Computed values

Within r2SCAN+rVV10, a surface Si atom (bonded to 3 O, and to O of the adsorbate; 1.3 Å below the adsorbate-free surface's top heavy atom) beside reacted AlMe2(OiPr) (inserted into a surface Si-O bond) on dried amorphous SiO2 substrate with exposed, strained silicon sites and 1.4 × 10¹⁴ free OH groups per cm² (0.69 nm⁻² coverage) (remark: one small patch, and a learned potential made the glass; the surface is metastable, as it has a lower form; other products may be lower) is found to have a minimum Si–O bond length of 1.62 angstrom, a longest Si–O bond of 1.65 angstrom and a Si–O bond length to the adsorbate of 1.67 angstrom.